polar orthorhombic (Pca21) Hf0.5Zr0.5O2 with Be on 3.12% of the cation sites and compensating vacancies on 1.56% of the O sites, (111) film at +2% biaxial strain, one quasi-random Zr16Hf15BeO63 cell, single domain, axis 1 the long one and 3 along the polarization as counted from fluorite / r2SCAN meta-GGA (remark: not checked against measurements) / d33,f (clamped film, out-of-plane) 2.63 pm/V
Zn and Hf co-doped wurtzite AlN (16.7% and 16.7% of cation sites, respectively), (0001) film at +3% biaxial strain, one quasi-random Al32Zn8Hf8N48 cell, single domain / r2SCAN meta-GGA (remark: the same calculation in r2SCAN+rVV10 missed its lab check) / d33,f (clamped film, out-of-plane) 14.84 pm/V
polar orthorhombic (Pca21) Hf0.5Zr0.5O2 with Ge on 6.25% of the cation sites, (001) film at -2% biaxial strain, one quasi-random Hf15Zr15Ge2O64 cell, single domain, axis 1 the long one and 3 along the polarization as counted from fluorite / r2SCAN meta-GGA (remark: not checked against measurements) / d33,f (clamped film, out-of-plane) -2.49 pm/V
wurtzite Al₀.₆₇Sc₀.₃₃N doped with 16.7% B on the cation sites, (0001) film at -3% biaxial strain, one quasi-random Al24Sc16B8N48 cell, single domain / DFT (PBEsol) (remark: the same calculation in r2SCAN+rVV10 missed its lab check) / d33,f (clamped film, out-of-plane) 6.05 pm/V
wurtzite GaN doped with 16.7% Sc on the cation sites, (0001) film at -1% biaxial strain, one quasi-random Ga40Sc8N48 cell, single domain / r2SCAN+rVV10 (remark: this method missed its lab check) / d33,f (clamped film, out-of-plane) 2.95 pm/V
wurtzite Al0.67Sc0.33N with B on 8.33% of the cation sites, (0001) film at -3% biaxial strain, one quasi-random Al28Sc16B4N48 cell, single domain / r2SCAN meta-GGA (remark: the same calculation in r2SCAN+rVV10 missed its lab check) / d33,f (clamped film, out-of-plane) 5.91 pm/V
wurtzite AlN doped with 8.33% B on the cation sites, (0001) film at -1% biaxial strain, one quasi-random Al44B4N48 cell, single domain / r2SCAN meta-GGA (remark: the same calculation in r2SCAN+rVV10 missed its lab check) / d33,f (clamped film, out-of-plane) 2.62 pm/V
Hf₀.₅Zr₀.₅O₂:Ce (Pca2₁, Ce on 6.25% of cation sites), (111) film at -2% biaxial strain, one quasi-random Hf15Zr15Ce2O64 cell, single domain, axis 1 the long one and 3 along the polarization as counted from fluorite / DFT-LDA (remark: not checked against measurements) / d33,f (clamped film, out-of-plane) -3.32 pm/V
wurtzite AlN doped with 8.33% Y on the cation sites, (0001) film at -3% biaxial strain, one quasi-random Al44Y4N48 cell, single domain / DFT (PBEsol) (remark: the same calculation in r2SCAN+rVV10 missed its lab check) / d33,f (clamped film, out-of-plane) 3.18 pm/V
La–Ti co-doped polar o-phase HfO₂ (Pca2_1) with La on 12.5% and Ti on 6.25% of cation sites, compensated by vacancies on 3.12% of O sites, stress-free, one quasi-random Hf26La4Ti2O62 cell, single domain, axis 1 the long one and 3 along the polarization as counted from fluorite / r2SCAN meta-GGA (remark: not checked against measurements; the polar phase is strongly distorted; functionals disagree widely) / clamped-film piezoelectric coefficient d33,f along c -3.17 pm/V
Hf-substituted wurtzite AlN (cation-site fraction 6.25%) with compensating cation vacancies (cation-site fraction 2.08%), (0001) film at +2% biaxial strain, one quasi-random Al44Hf3N48 cell, single domain / r2SCAN+rVV10 (remark: this method missed its lab check) / d33,f (clamped film, out-of-plane) 8.38 pm/V
wurtzite AlN doped with 25% Sc on the cation sites, (0001) film at +3% biaxial strain, one quasi-random Al36Sc12N48 cell, single domain / r2SCAN meta-GGA (remark: not checked against measurements) / d33,f (clamped film, out-of-plane) 17.44 pm/V
wurtzite AlN with Zn on 8.33% of the cation sites and Ti on 8.33% of the cation sites, (0001) film at -1% biaxial strain, one quasi-random Al40Zn4Ti4N48 cell, single domain / DFT (PBEsol) (remark: the same calculation in r2SCAN+rVV10 missed its lab check) / d33,f (clamped film, out-of-plane) 4.77 pm/V
Hf₀.₅Zr₀.₅O₂:Ba (Pca2₁, 6.25% cation-site substitution, 3.12% of O sites vacant for charge balance), (001) film at -2% biaxial strain, one quasi-random Hf15Zr15Ba2O62 cell, single domain, axis 1 the long one and 3 along the polarization as counted from fluorite / r2SCAN+rVV10 (remark: not checked against measurements; functionals disagree widely) / d33,f (clamped film, out-of-plane) -3.04 pm/V
wurtzite Al₀.₆₇Sc₀.₃₃N doped with 8.33% La on the cation sites, (0001) film at +3% biaxial strain, one quasi-random Al28Sc16La4N48 cell, single domain / DFT (PBEsol) (remark: the same calculation in r2SCAN+rVV10 missed its lab check) / d33,f (clamped film, out-of-plane) 23.17 pm/V
HfO₂:Mg (Pca2₁, 3.12% cation-site substitution, 1.56% of O sites vacant for charge balance), (001) film at +1% biaxial strain, one quasi-random Hf31MgO63 cell, single domain, axis 1 the long one and 3 along the polarization as counted from fluorite / r2SCAN+rVV10 (remark: not checked against measurements) / d33,f (clamped film, out-of-plane) -4.08 pm/V
Mg and Si co-doped wurtzite GaN (16.7% and 16.7% of cation sites, respectively), (0001) film at 0% biaxial strain, one quasi-random Ga32Mg8Si8N48 cell, single domain / DFT-LDA (remark: the same calculation in r2SCAN+rVV10 missed its lab check) / d33,f (clamped film, out-of-plane) 2.69 pm/V
wurtzite GaN doped with 33.3% Y on the cation sites, (0001) film at +3% biaxial strain, one quasi-random Ga32Y16N48 cell, single domain / r2SCAN meta-GGA (remark: the same calculation in r2SCAN+rVV10 missed its lab check) / d33,f (clamped film, out-of-plane) 11.13 pm/V
wurtzite AlN doped with 41.7% Sc on the cation sites, (0001) film at -1% biaxial strain, one quasi-random Al28Sc20N48 cell, single domain / r2SCAN meta-GGA (remark: not checked against measurements; functionals disagree widely) / d33,f (clamped film, out-of-plane) 11.09 pm/V
Hf₀.₅Zr₀.₅O₂:Ge (Pca2₁, Ge on 6.25% of cation sites), stress-free, one quasi-random Hf15Zr15Ge2O64 cell, single domain, axis 1 the long one and 3 along the polarization as counted from fluorite / HSE06 hybrid DFT (remark: not checked against measurements) / clamped-film piezoelectric coefficient d33,f along c -4.68 pm/V
ZrO₂:Mg (Pca2₁, 3.12% cation-site substitution, 1.56% of O sites vacant for charge balance), (111) film at +1% biaxial strain, one quasi-random Zr31MgO63 cell, single domain, axis 1 the long one and 3 along the polarization as counted from fluorite / DFT (PBEsol) (remark: not checked against measurements) / d33,f (clamped film, out-of-plane) -0.86 pm/V
Zn and Hf co-doped wurtzite AlN (8.33% and 8.33% of cation sites, respectively), (0001) film at +2% biaxial strain, one quasi-random Al40Zn4Hf4N48 cell, single domain / DFT-LDA (remark: the same calculation in r2SCAN+rVV10 missed its lab check) / d33,f (clamped film, out-of-plane) 9.68 pm/V
wurtzite AlN with Zn on 16.7% of the cation sites and Ti on 16.7% of the cation sites, (0001) film at 0% biaxial strain, one quasi-random Al32Zn8Ti8N48 cell, single domain / DFT-LDA (remark: the same calculation in r2SCAN+rVV10 missed its lab check) / d33,f (clamped film, out-of-plane) 6.36 pm/V
wurtzite-structure Al₀.₇₅Sc₀.₂₅N with 6.25% anion-site occupancy by oxygen and 2.08% charge-compensating metal-site vacancies, (0001) film at +3% biaxial strain, one quasi-random Al35Sc12N45O3 cell, single domain / DFT-LDA (remark: the same calculation in r2SCAN+rVV10 missed its lab check) / d33,f (clamped film, out-of-plane) 22.32 pm/V